r2SCAN meta-GGA gives MgGaAlO4 (P4_122, #91) a largest ω_LO among the polar modes of 834 cm-1.
r²SCAN and HSE06 predicts that MgCr2Se4 (Fd-3m) has a largest ω_LO among the polar modes of 316 cm-1.
r²SCAN+U+rVV10 and HSE06 gives CdI2-type vanadous chloride a largest ω_LO among the polar modes of 329 cm-1.
r²SCAN+U and HSE06 predicts that LaMgFeSnO6 (Pc) has a largest ω_LO among the polar modes of 733 cm-1.